PET-OMat-S (machine-learned potential) gives Ta2ZnGe (Pmmm) an E_f of 0.01 eV per atom.
MACE-MPA-0 (machine-learned potential) gives NaCu7O4 (C2/m) an E_f of -0.62 eV per atom.
As measured, SnO2 (tetragonal, P42/mnm) has a formation enthalpy of -577.63 kJ/mol (298 K). SevenNet-l3i5 (machine-learned potential) predicts that SnO2 (#154) has an E_f of -1.32 eV per atom.
PET-OMat-S (machine-learned potential) predicts that HfZr2Ga (#225) has an E_f of -0.09 eV per atom.
DFT (PBE) predicts that V2Pd2AgSb4 (I4/mmm) has an E_f of 0.10 eV per atom.
PET-OMat-S (machine-learned potential) predicts that SiGa (#216) has an E_f of 0.32 eV per atom.
DFT (PBEsol) predicts that TaIrCo2 (#123) has an E_f of -0.42 eV per atom.
DFT (PBEsol) gives CrFeAs2 (#164) an E_f of -0.19 eV per atom.
r2SCAN meta-GGA gives HfS (#186) an E_f of -1.18 eV per atom.
Experiment gives PbTiO3 (macedonite, P4mm) a formation enthalpy of -2.4847 eV/atom (298.15 K). SCAN gives cubic PbTiO3 (#221) (starting symmetry: Pmmm) (remark: doubtful: it includes the strain energy of another functional's geometry) an E_f of -2.55 eV per atom.
MACE-MPA-0 (machine-learned potential) predicts that LiCdGa2 (P2/m) has an E_f of -0.13 eV per atom.
TPSS gives ordered In0.5Al0.5Bi (#38) (remark: doubtful: it includes the strain energy of another functional's geometry) an E_f of 0.13 eV per atom.
DFT (PBE) gives KSrZrBiO6 (#216) an E_f of -2.19 eV per atom.
MACE-MPA-0 (machine-learned potential) predicts that FeCoNi2 (#160) has an E_f of 0.06 eV per atom.
MACE-MPA-0+D3(BJ) (machine-learned potential) predicts that MgGa2O4 (#160) has an E_f of -2.36 eV per atom.
DFT (PBE) gives Fe4Co3Pt (#123) an E_f of -0.05 eV per atom.
DFT (PBEsol) gives Au3Zn (#221) an E_f of -0.13 eV per atom.
DFT (PBEsol) gives ordered MgS0.25Se0.25Te0.5 (#38) an E_f of -1.03 eV per atom.
DFT (PBE) gives RuRhNi2Al4 (#166) an E_f of -0.75 eV per atom.
DFT (PBEsol) gives GeZrO4 (#14) (remark: doubtful: it includes the strain energy of another functional's geometry) an E_f of -2.54 eV per atom.
DFT (PBEsol) gives WMo2 (#164) an E_f of 0.00 eV per atom.
SevenNet-0 (machine-learned potential) predicts that RhNiAl2 (#123) has an E_f of -0.88 eV per atom.
SevenNet-0 (machine-learned potential) predicts that CuCo2Pd (#99) has an E_f of 0.04 eV per atom.
DFT-LDA predicts that B4N3As (#25) (remark: doubtful: it includes the strain energy of another functional's geometry) has an E_f of -0.39 eV per atom.